{"compound": "polar orthorhombic (space group No. 29) HfO₂ with Sn on 3.12% of cation sites and uncompensated V_O on 1.56% of the O sublattice", "system": "stress-free, one quasi-random Hf31SnO63 cell, uniform polarization reversal through the tetragonal structure", "method": "r2SCAN", "remark": "the same calculation in r2SCAN+rVV10 missed its lab check; real films switch at far lower fields", "forward intrinsic coercive field (maximum-slope estimate from the switching path) [MV/cm]": 15.8, "Ec,int from the path's maximum slope, backward direction [MV/cm]": 11.9}
{"compound": "wurtzite BeO", "system": "lithium dopant on a beryllium site, with the pure elements as reservoirs", "method": "r2SCAN with HSE06 band edges", "remark": "not checked against measurements", "formation energy ΔEf with the Fermi level at the center of the bandgap [eV]": 1.16, "lowest-formation-energy charge state at midgap [e]": -1}
{"compound": "amorphous TiO2", "system": "reaction Ti-O + NH3 → Ti-NH2 + H-O of one molecule with one Ti-O bond, at one 1.82 Å bond picked as typical, with the attacked Ti bonded to 5 O, and the leaving O to 2 Ti at an angle of 146° to the bond, with the molecule beside it, before it reacts", "method": "r2SCAN+rVV10", "remark": "a learned potential made the glass; other bonds change too", "d(Ti–O) between the attacked and leaving atoms [Å]": 1.85, "r(Ti_attacked–N_molecule) [Å]": 2.13, "distance of the transferred hydrogen atom from the molecule's nitrogen atom [Å]": 1.02, "distance of the transferred hydrogen atom from the leaving oxygen atom [Å]": 2.55}
{"compound": "Ga1 In1 O4 Zn1", "space_group": "P2/m, no. 10", "system": "hafnium dopant on an indium site paired with a gallium vacancy, with its cations ordered, in its lowest form at each charge", "method": "HSEsol", "remark": "the supercell may bias an open shell's anisotropy; not checked against measurements", "lowest eigenvalue of the elastic dipole tensor in charge state -1, with the Fermi level at the VBM (positive for lattice expansion) [eV]": -2.1, "middle eigenvalue of the elastic dipole tensor, charge state -1, EF at the valence band maximum (positive for lattice expansion) [eV]": 3.8, "maximum eigenvalue of the elastic dipole tensor Pij for q = -1 and EF = E_VBM (positive = expansive) [eV]": 8.2}
{"compound": "gaseous GaCl(NH3)⁺", "system": "doublet, cation of: amminechlorogallium", "method": "ωB97X-D3(BJ)", "zero-point energy [eV]": 1.087, "highest vibrational frequency in the harmonic approximation [cm^-1]": 3555}
{"compound": "amorphous Al₂O₃ (7.2 F nm⁻²)", "system": "reaction Al(acac)* + F* + Sn(acac)2(g) → Al(acac)2* + SnF(acac)(g) at a top Al atom (originally bonded to 2 O and 2 F), 1.11 nm² cell", "method": "r2SCAN+rVV10", "remark": "not checked against measurements; crowded by its periodic images; one patch of a glass that a learned potential made; the surface is metastable, as it has a lower form", "ΔE of ligand uptake [eV]": -0.33}
{"compound": "gaseous SnMe3(SiCl3)⁻", "system": "doublet, anion of: trimethyl(trichlorosilyl)tin", "method": "ωB97X-D3(BJ)", "distance from the Sn centre to the nearest ligand C atom [Å]": 2.165, "longest Sn(center)–C(ligand) distance [Å]": 2.171, "r(Sn-Si) [Å]": 2.645, "smallest carbon–tin–carbon angle [degrees]": 103, "maximum C-Sn-C angle [degrees]": 104, "θ_min(C–Sn–Si) [degrees]": 110}
{"compound": "reaction (Cp)* → CHCHCHCHCH* on Si-terminated MnP-type RhSi(011) (axes b < a < c)", "method": "RPBE//rev-vdW-DF2", "barrier height from the adsorbed reactant to the transition state [eV]": 1.83}
{"compound": "amorphous In-Ga-Zn oxide (In:Ga:Zn = 1:1:2)", "system": "O atom (neighbours Ga at 1.86 Å (which has 4 O), Zn at 1.97 Å (4 O), In at 2.04 Å (5 O); 3.13 Å from the defect) at an O vacancy (charge 0; the missing O was bonded to 1 In and 2 Ga; nearest metals Ga at 1.5 Å, Ga at 1.6 Å, In at 2.3 Å, Zn at 3.1 Å and Ga at 3.4 Å), 1 eV broadening, energy scale calibrated to ZnO's measured peak", "method": "LAK with a full core hole on r2SCAN geometries", "remark": "not checked against measurements; a learned potential made the glass", "O K-edge XANES peak height (absolute cross section, peak 1 of 2) [Mb]": 1.02, "O K-edge XAS intensity at the top of peak 2 of 2 (as a cross section) [Mb]": 0.47}
{"compound": "Si2H6 adsorbed on Si-terminated PtSi(011) (axes b < a < c)", "method": "detailed balance with unit sticking on r2SCAN+rVV10//rev-vdW-DF2", "remark": "the same calculation in rev-vdW-DF2 missed its lab check on binding energies", "base-10 logarithm of the desorption rate constant in s⁻¹ at 200 °C": 11.4, "base-10 logarithm of the desorption rate constant in s⁻¹ at 300 °C": 11.9, "base-10 logarithm of the desorption rate constant in s⁻¹ at 400 °C": 12.2}
{"compound": "Rh", "space_group": "Fm-3m", "system": "free-standing 0.44 nm thick (111) film, 2 atomic layers", "method": "PBEsol + non-self-consistent spin-orbit coupling on rescaled r2SCAN geometries", "remark": "the relaxation wasn't fully converged", "electronic density of states at the Fermi energy, N(EF) [states/(eV atom)]": 1.71}
{"compound": "Al5W", "space_group": "P6322", "system": "interstitial Al", "method": "PBEsol", "remark": "the same calculation in r2SCAN missed its lab check on diffusion in compounds", "migration barrier in the basal plane [eV]": 0.22, "sum of defect formation energy and basal-plane migration barrier, stoichiometric crystal at 300 °C [eV]": 4.72, "activation energy for migration along [001] [eV]": 0.11, "activation energy for diffusion along c (formation + migration), stoichiometric crystal at 300 °C [eV]": 4.61}